Calculated properties

[PBEsol on HSE06 geometries] alpha-Al2O3 in R-3c, Cd on Al's site, charge 0, spin 1/2, about C1 symmetry, nucleus: O with 3 Al at 1.82 to 1.95 Å and 1 Cd at 2.23 Å, 2.67 Å from the atom with the most spin (remark: the sign means little, as η is near 1): ¹⁷O quadrupolar coupling constant C_Q = 1.55 MHz
[r²SCAN on HSE06 geometries] monoclinic ZrO2 in No. 14, Ag(Zr) center, charge +2, spin 1/2, about C1 symmetry, nucleus: O with 1 Ag at 2.02 Å and 2 Zr at 2.18 to 2.26 Å, 2.63 Å from the atom with the most spin (remark: a lower, rearranged state exists): ¹⁷O quadrupolar coupling constant C_Q = -10.7 MHz, spin-up minus spin-down electron count in the atom's Voronoi cell = 0.061 electrons
[r²SCAN on HSE06 geometries] m-HfO2, (S(O) + Si(Hf)) complex, charge -1, spin 1/2, on the O site with 4 Hf at a mean 2.20 Å, about C1 symmetry, nucleus: O with 4 Hf at 2.13 to 2.34 Å, 5.01 Å from the atom with the most spin (remark: this charge is never the stable one): ¹⁷O quadrupolar coupling constant C_Q = -0.81 MHz, spin-up minus spin-down electron count in the atom's Voronoi cell = 0.017 electrons